DFT results

Q: What does DFT-r2SCAN give for Zr3MoPt2 in No. 123?
A: The ΔH_f is -0.7 eV per atom.

Q: What does DFT-HSE06 give for LaRu2Si2N in No. 139 ([110] axis strained by +3%, remaining dimensions unchanged)?
A: The lowest optical phonon frequency at Γ (imaginary shown as negative) is -46.98 cm^-1.

Q: What does DFT-PBEsol give for PdV2O6 in No. 12?
A: The hole effective mass m_h* harmonically averaged over directions is 1.684 m₀, the G_Hill is 16.00 GPa, the Young's modulus (Voigt–Reuss–Hill average) is 43.59 GPa, the isotropic Poisson ratio (VRH) is 0.362 and the longitudinal sound velocity v_l (polycrystalline) is 4.425 km s⁻¹.

Task: estimate the DFT-HSE06 result for AlIn3P2Sb2 in Cm.
Answer: volume per atom 28 Å^3/atom